At the DFT (r2SCAN) level, the (110) surface of L12 Pt3Sn (Pm-3m) (ending in half a plane of Pt over PtSn) shows an outer atoms move out from slab middle (Pt) of -0.29 Å.

At the hybrid DFT (HSE06) level, interstitial He (Heᵢ) diffusion in bulk 2H-WS₂ (P6₃/mmc) (charge state 0) shows a migration barrier (within the (0 0 1) plane) of 0.87 eV.

At the DFT (r2SCAN) level, a (001) slab of PrCuSb₂ (P4/nmm) (outermost layer 2 Sb, subsurface Pr) shows a work function of 5.27 eV.

At the r2SCAN+rVV10 with HSE06 band edges level, As_S in AsSF (P2₁/m) shows a zero phonon line (electron capture at charge 0) of 1.32 eV, a relaxation energy (electron capture at charge 0) of 0.40 eV, a mean phonon energy (electron capture at charge 0) of 35 meV, a lower bound on the Huang Rhys factor (electron capture at charge 0) of 11.4, a classical barrier to nonradiative capture (electron capture at charge 0) of 0.53 eV and an emission peak if radiative (electron capture at charge 0) of 0.92 eV.

At the r2SCAN+rVV10 level, a (120) slab of SnO (Pmn2₁) (outermost layer O, subsurface Sn) shows a computed gap at face of 1.66 eV.

According to DFT (r2SCAN), the (101) surface of LaNiRuSi2 (I-4m2) (ending in Si over Ni) has a work function of 4.57 eV.

According to DFT (r2SCAN), a (10-11) slab of α-NaFeO2-type SrHfN₂ (R-3m) (outermost layer a half layer of Sr, subsurface N) (remark: The ionisation energy lies outside the usual range, so it may be wrong) has a tensile surface stress averaged over directions of 0.6 N/m.

At the DFT (r2SCAN) level, the (111) surface of TmNi4Cd (F-43m) (ending in half a plane of Cd over Ni and, on the other side, ending in half a plane of Cd over 3 Ni) shows a mean surface energy of 1.95 J/m² and a mean tensile surface stress averaged over directions of 1.7 N/m.

According to DFT (r2SCAN), a (101) slab of ErNiGa (Pnma) (outermost layer Er, subsurface ErNi) has a surface energy of 1.25 J/m2.

According to hybrid DFT (HSE06), the (Cl_O–Mg_Cu) defect complex in Cu₂O (Pn-3m) (remark: Cl_O–Mg_Cu can rearrange into a lower defect; shallow levels aren't counted) has a highest stable charge of 2 e and a lowest stable charge of -1 e.

At the DFT (r2SCAN) level, a (110) slab of Co₅Ga₃ (Cmmm) (outermost layer a half layer of CoGa, subsurface CoGa and 2 Co) shows a surface energy of 1.91 J/m2.

At the r2SCAN with HSE06 band edges level, Ni_Mg in ilmenite MgTiO₃ (remark: further charges may be stable) shows a unpaired electrons (charge +4) of 0.00, a unpaired electrons (charge +2) of 0.00, a unpaired electrons (charge +1) of 1, a unpaired electrons (charge 0) of 2 and a unpaired electrons (charge -1) of 1.